* amorphous Si$_3$N$_4$ film surface with NH$_2$ and NH site densities of 4.3 and 4.3 nm⁻², respectively, reaction Ru(dmbd)(CO)3 → Ru(dmbd)(CO)2* + CO (Ru(dmbd)(CO)3 = tricarbonyl(2,3-dimethylbutadiene)ruthenium) at a full inhibitor layer of butanal (bound by butanal → C4H8O*; 0.9 per nm²), 10 Pa gas pressure, 1.16 nm² cell: transition-state theory on r2SCAN+rVV10 (remark: not checked against measurements; a spectator ligand has slipped on or left its metal; from a constrained structure, not a true saddle; its edge-sharing tetrahedra may be unusually reactive; one patch of a glass that a learned potential made; the constraint may raise the top; the slab has a lower form; the true top may be higher; with estimated vibrations) common logarithm of the net per-site reaction rate in s⁻¹ at 150 °C, competition from other reactions ignored -16.0, common logarithm of the net per-site reaction rate in s⁻¹ at 250 °C, competition from other reactions ignored -12.9, common logarithm of the net per-site reaction rate in s⁻¹ at 350 °C, competition from other reactions ignored -10.8
* α-cristobalite SiO$_2$(101) surface with 4.9 Si-H groups per nm², reaction BuSH → SBu* + H* (by S-H scission, opening one of the surface's Si-O bonds; BuSH = butanethiol), 10 Pa gas pressure, 1.63 nm² cell: transition-state theory on optB88-vdW//r2SCAN+rVV10 (remark: r2SCAN+rVV10 missed its lab check on sticking probabilities; the product can fall back, so it assumes a further step that takes 1 s; with estimated vibrations) common logarithm of the net per-site reaction rate in s⁻¹ at 150 °C, competition from other reactions ignored -25.1, common logarithm of the net per-site reaction rate in s⁻¹ at 250 °C, competition from other reactions ignored -23.0, common logarithm of the net per-site reaction rate in s⁻¹ at 350 °C, competition from other reactions ignored -21.5, common logarithm of the net per-site reaction rate in s⁻¹ at 450 °C, competition from other reactions ignored -20.5